First-principles data

The (001) surface of Fe6AlSi5 (Immm) (11.7 Å film) was studied in LDA (remark: doubtful: it includes the strain energy of another functional's geometry), where its surface energy equals 2.66 J/m².

LaCu2 (I41/amd) was studied in LDA, where its density of states within about 0.2 eV of the Fermi level equals 0.661 states/eV per atom.

The (110) surface of inverse Heusler Fe2CoSi (F-43m) (3.9 Å film) was studied in MACE-MPA-0 (machine-learned potential), where its surface energy equals 2.11 J/m².

Bi replacing Te (Bi_Te) in SbGaS2Te (Cc) (sublattice concentration 1/6) was studied in HSE06 (remark: doubtful: it includes the strain energy of another functional's geometry), where its substitution energy equals 0.98 eV.

The (110) facet of MgRh2Al (P4/mmm) (4.2 Å thin film) was studied in r2SCAN+SOC, where its surface energy equals 2.03 J/m².

Within revTPSS, ordered AlP0.75As0.25 (P3m1) is found to have a computed band gap of 1.75 eV.

Within LAK, the (010) facet of MgZn2S3 (Imm2) (17.4 Å thin film) (remark: doubtful: it includes the strain energy of another functional's geometry) is found to have a surface energy of 0.58 J/m².

Cs substituting for Ba in BaCu2O2 (I41/amd) (1 in 6) was studied in r2SCAN, where its net spin moment of the cell equals 1.003 μB and its largest spin moment on one atom equals 0.136 μB.

Al replacing Co (Al_Co) (site 6 of 8) in Ru2Co4Cu (P3m1) (with 4.17% aluminum) was studied in r2SCAN, where its density of states within about 0.4 eV of the Fermi level equals 0.833 states/eV per atom, its spin polarisation near the Fermi level equals -38.82 %, its net spin moment of the cell equals 39.85 μB and its largest spin moment on one atom equals 2.009 μB.

A neutral Sb-site vacancy (V_Sb) in ordered AlAs0.75Sb0.25 (Amm2) (48-atom host supercell, chemical potentials taken from the elemental phases) was studied in LDA (remark: doubtful: it includes the strain energy of another functional's geometry), where its defect formation energy equals 3.11 eV.

Si replacing Al (Si_Al) in NaAlI4 (I-4) (sublattice concentration 1/8) was studied in PBEsol, where its net spin moment of the cell equals 1 μB and its largest spin moment on one atom equals 0.238 μB.

Within r2SCAN-L, Hf replacing Sc (Hf_Sc) in ScNbAs (P4/nmm) (sublattice concentration 1/8) is found to have a density of states within about 0.4 eV of the Fermi level of 0.564 states/eV per atom.

Within PBEsol, Hf replacing Ti (Hf_Ti) (site 6 of 6) in Ti2CN (P3m1) (sublattice concentration 1/24) is found to have a substitution energy of 0.23 eV.

Within HSEsol, AgInSbS4 (Imma) is found to have a density of states within about 0.4 eV of the Fermi level of 0.269 states/eV per atom.

Within r2SCAN+rVV10, neutral Se on the Cu site (Se_Cu) (next to 1 Cu, 2 S, 2 Se and 2 Zr) in Cu2ZrSSeTe (P-1) (supercell size: 24 atoms) (remark: doubtful: the moment doesn't fit the electron count, so bands are partly filled on this k-mesh) is found to have a computed widest gap near the Fermi level of 0.472 eV and a computed gap between filled and empty levels of 0.000 eV.

The (100) facet of Sr2Mn3As2O2 (I4/mmm) (7.8 Å thin film) was studied in PBEsol, where its density of states within about 0.2 eV of the Fermi level equals 0.603 states/eV per atom, its spin polarisation near the Fermi level equals -48.92 % and its largest spin moment on one atom equals 3.800 μB.

Zr3Pd4Sb4 (I-42m) was studied in r2SCAN, where its lattice constant a equals 6.347 Å and its lattice constant c equals 12.52 Å.

Within PBEsol, the (110) surface of Mg2Hf2Ti (I4/mmm) (4.2 Å film) is found to have a work function of 3.64 eV.

The (100) surface of Ag4Zn5 (I4/mmm) (4.1 Å film) was studied in r2SCAN+SOC, where its computed band gap equals 0.00 eV.

FeNiGe4 (Cmmm) was studied in HSE06, where its volume equals 16.8 Å³ per atom.

Within MS-B86bl, Au substituting for Sn in D019 Ti3Sn (P63/mmc) (1 in 6) is found to have a density of states within about 0.4 eV of the Fermi level of 1.133 states/eV per atom.

N replacing S (N_S) in ordered BaSe1.5S0.5 (P1) (with 16.7% nitrogen) was studied in PBEsol, where its net spin moment of the cell equals 1 μB and its largest spin moment on one atom equals 0.479 μB.

Within MACE-MPA-0 (machine-learned potential), Ga replacing Al (Ga_Al) in In2AlN3 (P6_3mc) (sublattice concentration 1/8) is found to have a substitution energy of 1.57 eV.

SrCaLa2Ag2Te6 (Pm) was studied in PBEsol, where its energy of formation equals -1.24 eV per atom.